Calculated properties

We ran harmonic transition-state theory on rev-vdW-DF2 on the reaction Ru(CH3NC(CH3)NCH2)(Me-amd)* → Ru(Me-amd)* + CH3NC(CH3)NCH2* on Al/Ru-terminated RuAl(110) (Me-amd: N,N'-dimethylacetamidinate) (remark: this method missed its lab check on barriers; the barrier may be too low, as DFT didn't follow the whole path; the barrier may be far too high, as the path may not begin at the reactant's lowest pose) and found that its log₁₀ of the forward rate constant kf (s⁻¹) at 200 °C is -4.3, its log₁₀ of the forward rate constant kf (s⁻¹) at 300 °C is -1.1, its log₁₀ of the forward rate constant kf (s⁻¹) at 400 °C is 1.2 and its log10 of the reverse rate coefficient in s⁻¹ per surface site at 300 °C, for unit coverages of the reacting species is -1.7.
We ran harmonic transition-state theory on optB88-vdW//rev-vdW-DF2 on H₂O* + I* → HI* + OH* on Al-terminated D0₂₃-ZrAl₃(110) (remark: the same calculation in rev-vdW-DF2 missed its lab check on barriers) and found that its base-10 logarithm of the per-site forward rate constant in s⁻¹ at 200 °C and unit coverages is 5.8, its base-10 logarithm of the per-site forward rate constant in s⁻¹ at 300 °C and unit coverages is 6.8, its base-10 logarithm of the per-site forward rate constant in s⁻¹ at 400 °C and unit coverages is 7.6 and its log10 of the reverse rate coefficient in s⁻¹ per surface site at 300 °C, for unit coverages of the reacting species is 10.0.
When SiH(CH₃)₃* → SiH(CH₃)₂* + CH₃* on Mo(110) precovered with 10.7 Si atoms/nm² (1.12 nm² cell) is calculated with harmonic transition-state theory on optB88-vdW//rev-vdW-DF2 (remark: the same calculation in rev-vdW-DF2 missed its lab check on clean surfaces' barriers; may be too fast, as any rise to the separated fragments isn't counted), the log₁₀ of the forward rate constant kf (s⁻¹) at 200 °C is -2.5, the log₁₀ of the forward rate constant kf (s⁻¹) at 300 °C is 0.0, the log₁₀ of the forward rate constant kf (s⁻¹) at 400 °C is 1.8 and the log10 of the reaction probability per incident gas molecule at 300 °C is -11.0.
We ran harmonic transition-state theory on RPBE//rev-vdW-DF2 on OCHCH₂CO(ads) → CHCH₂CO(ads) + O(ads) on the Ir(100) surface and found that its log₁₀ of the forward rate constant kf (s⁻¹) at 200 °C is 5.5, its log₁₀ of the forward rate constant kf (s⁻¹) at 300 °C is 6.8, its log₁₀ of the forward rate constant kf (s⁻¹) at 400 °C is 7.7 and its log10 of the reverse rate coefficient in s⁻¹ per surface site at 300 °C, for unit coverages of the reacting species is 3.6.
We ran harmonic transition-state theory on RPBE//rev-vdW-DF2 on the Si₂Cl₆* → 2SiCl₃* step on Si-terminated Mo₃Si(110) + 8.9 Si/nm² (1.35 nm² cell) (remark: the path may rise further; only an estimate, as no saddle converged; may be too fast, as any rise to the separated fragments isn't counted; the reactant is unbound in this method, so this means little) and found that its log₁₀ of the forward rate constant kf (s⁻¹) at 200 °C is 1.5, its log₁₀ of the forward rate constant kf (s⁻¹) at 300 °C is 3.4 and its log₁₀ of the forward rate constant kf (s⁻¹) at 400 °C is 4.7.
We ran harmonic transition-state theory on rev-vdW-DF2 on the elementary step HF* → F* + H* over the Si-terminated (021) surface of ZrSi₂ (cell axes c < a < b) (remark: this method missed its lab check on barriers) and found that its log₁₀ of the forward rate constant kf (s⁻¹) at 200 °C is 13.0, its log₁₀ of the forward rate constant kf (s⁻¹) at 300 °C is 13.1, its log₁₀ of the forward rate constant kf (s⁻¹) at 400 °C is 13.1, its log10 of the reverse rate coefficient in s⁻¹ per surface site at 300 °C, for unit coverages of the reacting species is -0.6 and its log10 of the reaction probability per incident gas molecule at 300 °C is 0.0.
When NbBr₅* dissociation to NbBr₄* + Br* over Si-precovered, Si-terminated NbSi₂(101̄2) (13.7 adatoms/nm²) (1.53 nm² cell) is calculated with harmonic transition-state theory on RPBE//rev-vdW-DF2 (remark: the surface itself rearranges; the layer has a lower arrangement that the search missed; the barrier may be too high, as the path starts above the reactants' lowest state; may be too fast, as any rise to the separated fragments isn't counted), the log₁₀ of the forward rate constant kf (s⁻¹) at 200 °C is 6.9, the log₁₀ of the forward rate constant kf (s⁻¹) at 300 °C is 8.0 and the log₁₀ of the forward rate constant kf (s⁻¹) at 400 °C is 8.7.
When the decomposition of SiHCl* into SiH* and Cl* over Si/Ti-terminated TiSi₂(131) in the C54 phase (lattice constants ordered a < b < c) is calculated with harmonic transition-state theory on r²SCAN+rVV10//rev-vdW-DF2 (remark: the same calculation in rev-vdW-DF2 missed its lab check on barriers; the saddle has no imaginary mode on a rigid slab), the log₁₀ of the forward rate constant kf (s⁻¹) at 200 °C is 12.4, the log₁₀ of the forward rate constant kf (s⁻¹) at 300 °C is 12.4, the log₁₀ of the forward rate constant kf (s⁻¹) at 400 °C is 12.4 and the log10 of the reverse rate coefficient in s⁻¹ per surface site at 300 °C, for unit coverages of the reacting species is 7.1.
When H loss from C₂H₄* to give CH₂CH* and H* on the Si-terminated (210) facet of HfSi (axis convention b < c < a) is calculated with harmonic transition-state theory on optB88-vdW//rev-vdW-DF2 (remark: the same calculation in rev-vdW-DF2 missed its lab check on barriers), the log₁₀ of the forward rate constant kf (s⁻¹) at 200 °C is 5.0, the log₁₀ of the forward rate constant kf (s⁻¹) at 300 °C is 6.1, the log₁₀ of the forward rate constant kf (s⁻¹) at 400 °C is 7.0, the log10 of the reverse rate coefficient in s⁻¹ per surface site at 300 °C, for unit coverages of the reacting species is 5.9 and the log10 of the reaction probability per incident gas molecule at 300 °C is -2.2.
When the cleavage of adsorbed Si₃H₈ to adsorbed SiH₃SiH₂ plus adsorbed SiH₃ on Si-terminated MnP-type RhSi(011) (b < a < c) precovered to 12.6 Si per nm² (1.58 nm² cell) is calculated with harmonic transition-state theory on RPBE//rev-vdW-DF2 (remark: the search may have missed a lower arrangement of the layer; the reactant is unbound in this method, so this means little), the log₁₀ of the forward rate constant kf (s⁻¹) at 200 °C is 2.4, the log₁₀ of the forward rate constant kf (s⁻¹) at 300 °C is 4.1 and the log₁₀ of the forward rate constant kf (s⁻¹) at 400 °C is 5.3.
We ran harmonic transition-state theory on r²SCAN+rVV10//rev-vdW-DF2 on the reaction SiHI₂* → SiI₂* + H* on Ru/Si-terminated CsCl-type RuSi(110) precovered with 10.3 Si per nm² (0.97 nm² cell) (remark: the same calculation in rev-vdW-DF2 missed its lab check on clean surfaces' barriers; the saddle has no imaginary mode on a rigid slab; the barrier may be too low, as DFT didn't follow the whole path) and found that its log₁₀ of the forward rate constant kf (s⁻¹) at 200 °C is 7.0, its log₁₀ of the forward rate constant kf (s⁻¹) at 300 °C is 8.0, its log₁₀ of the forward rate constant kf (s⁻¹) at 400 °C is 8.6 and its log10 of the reverse rate coefficient in s⁻¹ per surface site at 300 °C, for unit coverages of the reacting species is 0.5.
When the reaction HCl* + O* → OH* + Cl* on Al/Cu-terminated θ-CuAl2(101) is calculated with harmonic transition-state theory on r²SCAN+rVV10//rev-vdW-DF2 (remark: the same calculation in rev-vdW-DF2 missed its lab check on barriers), the base-10 logarithm of the per-site forward rate constant in s⁻¹ at 200 °C and unit coverages is 11.1, the base-10 logarithm of the per-site forward rate constant in s⁻¹ at 300 °C and unit coverages is 11.2, the base-10 logarithm of the per-site forward rate constant in s⁻¹ at 400 °C and unit coverages is 11.2 and the log10 of the reverse rate coefficient in s⁻¹ per surface site at 300 °C, for unit coverages of the reacting species is 2.9.
When the reaction ScCp2Cl* → Sc(cyclo[CCHCHCHCH])CpCl* + H* on Sc/Si-terminated ScSi(010) (axes c < a < b) is calculated with harmonic transition-state theory on rev-vdW-DF2 (remark: this method missed its lab check on barriers), the log₁₀ of the forward rate constant kf (s⁻¹) at 200 °C is 7.9, the log₁₀ of the forward rate constant kf (s⁻¹) at 300 °C is 8.8, the log₁₀ of the forward rate constant kf (s⁻¹) at 400 °C is 9.5, the log10 of the reverse rate coefficient in s⁻¹ per surface site at 300 °C, for unit coverages of the reacting species is 3.1 and the log10 of the reaction probability per incident gas molecule at 300 °C is 0.0.
When the elementary step SiI₃OC(CH₃)(CHC(CH₃)(O))* → SiI₃* + acac* on Ni/Si-terminated NiSi(010), axis setting b < a < c (acac: acetylacetonate) is calculated with harmonic transition-state theory on RPBE//rev-vdW-DF2 (remark: a lower, chelated state may have been missed; it probably has a faster way to split; may include a sideways shift of the top layer, which this method favours; only an estimate, as no saddle converged), the log₁₀ of the forward rate constant kf (s⁻¹) at 200 °C is 13.0, the log₁₀ of the forward rate constant kf (s⁻¹) at 300 °C is 13.1 and the log₁₀ of the forward rate constant kf (s⁻¹) at 400 °C is 13.1.
We ran harmonic transition-state theory on optB88-vdW//rev-vdW-DF2 on Rh(100): cyclo[C(CHCHO)CHCHCHCH]* → cyclo[C(CHCO)CHCHCHCH]* + H* (remark: the same calculation in rev-vdW-DF2 missed its lab check on barriers) and found that its log₁₀ of the forward rate constant kf (s⁻¹) at 200 °C is 7.8, its log₁₀ of the forward rate constant kf (s⁻¹) at 300 °C is 8.8, its log₁₀ of the forward rate constant kf (s⁻¹) at 400 °C is 9.4, its log10 of the reverse rate coefficient in s⁻¹ per surface site at 300 °C, for unit coverages of the reacting species is 7.6 and its log10 of the reaction probability per incident gas molecule at 300 °C is 0.0.
We ran harmonic transition-state theory on rev-vdW-DF2 on the reaction Ru(Me-amd)2(CO)2* → Ru(Me-amd)(CO)2* + Me-amd* on Ru(0001) (Me-amd: N,N'-dimethylacetamidinate) (remark: this method missed its lab check on barriers; DFT didn't follow the whole path) and found that its log₁₀ of the forward rate constant kf (s⁻¹) at 200 °C is 10.3, its log₁₀ of the forward rate constant kf (s⁻¹) at 300 °C is 10.9 and its log₁₀ of the forward rate constant kf (s⁻¹) at 400 °C is 11.4.
We ran harmonic transition-state theory on RPBE//rev-vdW-DF2 on the reaction Al(acac)Cl* → Al(acac)* + Cl* on Al-terminated Ni2Al3(10-11) (acac: acetylacetonate) (remark: the saddle has no imaginary mode on a rigid slab) and found that its log₁₀ of the forward rate constant kf (s⁻¹) at 200 °C is 3.9, its log₁₀ of the forward rate constant kf (s⁻¹) at 300 °C is 5.4, its log₁₀ of the forward rate constant kf (s⁻¹) at 400 °C is 6.5 and its log10 of the reverse rate coefficient in s⁻¹ per surface site at 300 °C, for unit coverages of the reacting species is 7.9.
When the reaction SiHF* → SiF* + H* on Pt(111) is calculated with harmonic transition-state theory on r²SCAN+rVV10//rev-vdW-DF2 (remark: the same calculation in rev-vdW-DF2 missed its lab check on barriers; the saddle is mainly another motion than the bond's breaking), the log₁₀ of the forward rate constant kf (s⁻¹) at 200 °C is 12.2, the log₁₀ of the forward rate constant kf (s⁻¹) at 300 °C is 12.3, the log₁₀ of the forward rate constant kf (s⁻¹) at 400 °C is 12.3 and the log10 of the reverse rate coefficient in s⁻¹ per surface site at 300 °C, for unit coverages of the reacting species is 2.8.
We ran harmonic transition-state theory on RPBE//rev-vdW-DF2 on the reaction Ta(HN(CH3)2)(N(CH3)2)4(NH)* → Ta(N(CH3)2)4(NH)* + HN(CH3)2* on N-terminated ε-TaN(10-11) and found that its log₁₀ of the forward rate constant kf (s⁻¹) at 200 °C is 13.0, its log₁₀ of the forward rate constant kf (s⁻¹) at 300 °C is 13.1, its log₁₀ of the forward rate constant kf (s⁻¹) at 400 °C is 13.1 and its log10 of the reverse rate coefficient in s⁻¹ per surface site at 300 °C, for unit coverages of the reacting species is -13.9.
When AlClI₃* dissociating to AlI₃* + Cl* on Al/Cu-terminated η2-CuAl(001) (b < c < a) is calculated with harmonic transition-state theory on r²SCAN+rVV10//rev-vdW-DF2 (remark: the same calculation in rev-vdW-DF2 missed its lab check on barriers), the log₁₀ of the forward rate constant kf (s⁻¹) at 200 °C is 12.1, the log₁₀ of the forward rate constant kf (s⁻¹) at 300 °C is 12.2, the log₁₀ of the forward rate constant kf (s⁻¹) at 400 °C is 12.2 and the log10 of the reverse rate coefficient in s⁻¹ per surface site at 300 °C, for unit coverages of the reacting species is 11.3.
We ran harmonic transition-state theory on r²SCAN+rVV10//rev-vdW-DF2 on SiI₃N(CH₃)₂_ads → SiI₂N(CH₃)₂_ads + I_ads on silicon-terminated Mo₅Si₃(110) (remark: the same calculation in rev-vdW-DF2 missed its lab check on barriers; no saddle was found on the path) and found that its log₁₀ of the forward rate constant kf (s⁻¹) at 200 °C is 12.4, its log₁₀ of the forward rate constant kf (s⁻¹) at 300 °C is 12.7, its log₁₀ of the forward rate constant kf (s⁻¹) at 400 °C is 12.9, its log10 of the reverse rate coefficient in s⁻¹ per surface site at 300 °C, for unit coverages of the reacting species is -2.7 and its log10 of the reaction probability per incident gas molecule at 300 °C is 0.0.
We ran harmonic transition-state theory on rev-vdW-DF2 on the reaction Ni(acac)2* → Ni(CH3C(O)CC(CH3)O)(acac)* + H* on Al/Ni-terminated NiAl(110) precovered with 4.9 C2H5 per nm² (1.64 nm² cell, acac: acetylacetonate) (remark: this method missed its lab check on clean surfaces' barriers; may be too fast, as any rise to the separated fragments isn't counted) and found that its log₁₀ of the forward rate constant kf (s⁻¹) at 200 °C is -10.5, its log₁₀ of the forward rate constant kf (s⁻¹) at 300 °C is -6.9, its log₁₀ of the forward rate constant kf (s⁻¹) at 400 °C is -4.3 and its log10(sr) at 300 °C, with sr the reactive sticking coefficient without blocking by the layer is -18.8.
When the reaction SiH₂I₂* → SiH₂I* + I* on Si-terminated CoSi₂(111) precovered with 3.4 (EtCp) per nm² (1.49 nm² cell) is calculated with harmonic transition-state theory on RPBE//rev-vdW-DF2 (remark: the layer has a lower arrangement that the search missed; a lower path may have been missed; no saddle, and the path may rise further; the reactant is unbound in this method, so this means little), the log₁₀ of the forward rate constant kf (s⁻¹) at 200 °C is -9.5, the log₁₀ of the forward rate constant kf (s⁻¹) at 300 °C is -5.3 and the log₁₀ of the forward rate constant kf (s⁻¹) at 400 °C is -2.4.
We ran harmonic transition-state theory on RPBE//rev-vdW-DF2 on the reaction Ni(Me-amd)* → Ni* + Me-amd* on Si-terminated NiSi2(111) precovered with 5.2 CH3 per nm² (1.15 nm² cell, Me-amd: N,N'-dimethylacetamidinate) (remark: the barrier may be too high, as the path starts above the reactants' lowest state; the saddle has no imaginary mode on a rigid slab) and found that its log₁₀ of the forward rate constant kf (s⁻¹) at 200 °C is -3.4, its log₁₀ of the forward rate constant kf (s⁻¹) at 300 °C is -0.6, its log₁₀ of the forward rate constant kf (s⁻¹) at 400 °C is 1.4 and its log10 of the reverse rate coefficient in s⁻¹ per surface site at 300 °C, for unit coverages of the reacting species is 3.6.